Calculations on a neutral sulfur-on-tungsten antisite (site 1 of 2) in a sheet of NbW2S6 (27-atom cell, from the pure elements) with r²SCAN yield a defect formation energy of 5.16 eV.

With GGA-PBE, we obtain for hafnium titanate (space group I-4m2, no. 119) (remark: doubtful) a lattice constant c of 10.15 Å.

With PET-MAD-S 1.6 (machine-learned potential), we obtain for Bi2Sb2Se3Te3 (space group Cm, no. 8) a volume of 33.0 Å³ per atom.

With HSE, we obtain for the (11-20) surface plane of wurtzite gallium arsenide (space group P63mc, no. 186) (4.0 Å film) a calculated smallest direct gap of 2.476 eV. When bulk GaAs (F-43m) is measured, the band gap is 1.42 eV (300 K, bulk).

Calculations on LuNiZnIn (space group F-43m) with PET-OMat-S (machine-learned potential) (remark: without LO-TO splitting) yield a top optical phonon of 163 cm⁻¹.

With HSE06@PBE, we obtain for a 2D sheet of Ga3Te2S an electron affinity of 3.48 eV.

With GGA-PBE, we obtain for a copper dopant on a magnesium site (site 1 of 2) in Mg2TiGeO6 (space group R3, no. 146) (1 in 8) a lattice constant a of 5.061 Å, a lattice constant c of 13.94 Å, a mean distance from the doped site to its 6 nearest neighbours of 2.139 Å and a change in volume per atom of 0.074 %.

With optB86b-vdW, we obtain for a neutral interstitial hydrogen atom in TiVCN (space group R3m, no. 160) (28-atom cell, from the pure elements) (remark: doubtful: it includes the strain energy of another functional's geometry) a defect formation energy of 1.56 eV.

Calculations on BaPbMoWO8 (space group I-4, no. 82) with r²SCAN yield a density of 6.545 g/cm³, a mean distance to the nearest neighbour of 1.935 Å, a lattice constant a of 5.559 Å, a lattice constant c of 12.35 Å, a mean distance from Pb to its 8 nearest neighbours of 2.669 Å and a mean distance from Ba to its 8 nearest neighbours of 2.724 Å.

With BLYP, we obtain for neutral interstitial tantalum in tantalum carbide (space group P63/mmc, no. 194) (32-atom cell) a density of states within about 0.4 eV of the Fermi level of 0.380 states/eV per atom.

Calculations on an arsenic dopant on a selenium site (site 3 of 4) in Hf2ZrS2Se4 (space group P3m1, no. 156) (1 in 16) with LAK (remark: doubtful: the moment doesn't fit the electron count, so bands are partly filled on this k-mesh) yield a net spin moment of the cell of 0.739 μB and a largest spin moment on one atom of 0.141 μB.

Calculations on the (100) surface of BaFe2S4 (space group I4/m) (10.9 Å film) with r²SCAN+rVV10 (remark: doubtful) yield a work function of 4.56 eV.

Calculations on the (110) surface plane of cubic aluminum phosphide (9.7 Å film) with PBEsol+D3 (remark: doubtful: it includes the strain energy of another functional's geometry) yield a surface energy of 1.18 J/m².

Calculations on Al4SbAs3 (space group P-43m, no. 215) with GGA-PBE yield an energy of formation of -0.38 eV per atom.

Calculations on a sheet of Sb3InGa2Se6Te3 with DFT-LDA (remark: doubtful: it includes the strain energy of another functional's geometry) yield an energy of mixing from SbGaSe2Te and SbInSe2Te as such sheets of -1.695 meV/atom.

Calculations on GeSeS (space group Ima2, no. 46) with PET-OMAD-S (machine-learned potential) (remark: doubtful: it includes the strain energy of another functional's geometry) yield an energy of mixing from GeSe2 and GeS2 in the Ibam structure of 3.513 meV/atom.

Calculations on a 2D sheet of VTaTe4 (space group P2/m, no. 10) (2 layers) with DFT-LDA yield a density of states within about 0.2 eV of the Fermi level of 0.708 states/eV per atom, a spin polarisation near the Fermi level of -1.48 % and a largest spin moment on one atom of 0.702 μB.

Calculations on a 2D sheet of SnPtS2Se2 (space group C2/m, no. 12) (2 layers) with DFT-LDA yield an ionization potential of 5.51 eV.

Calculations on the (001) surface plane of sodium hexafluorophosphate (space group Fm-3m, no. 225) (7.8 Å film) with PBE+D3(BJ) yield an ionization potential of 9.51 eV.

Calculations on Au2CuSn3 (space group P-6m2, no. 187) with GGA-PBEsol yield an energy of formation of -0.18 eV per atom.

Calculations on a neutral missing oxygen atom (next to 1 Sn and 1 Zr) in Ba3ZrSnO7 (space group I4mm, no. 107) (24-atom cell, from the pure elements) with SevenNet-0 (machine-learned potential) yield a defect formation energy of 4.64 eV.

With HSE06@PBE, we obtain for the (100) surface plane of In2TeS (space group Pmn21, no. 31) (8.4 Å film) a calculated smallest direct gap of 1.700 eV.

With rev-vdW-DF2, we obtain for a tantalum dopant on a tungsten site (next to 6 Se) in W2Se3Te (space group P3m1, no. 156) (1 in 8) a calculated widest gap near the Fermi level of 0.580 eV and a calculated gap between filled and empty levels of 0.000 eV.

With PBE+D3(BJ), we obtain for a 2D sheet of SnPtS4 (space group C2/m, no. 12) (4 layers) an electron affinity of 5.11 eV.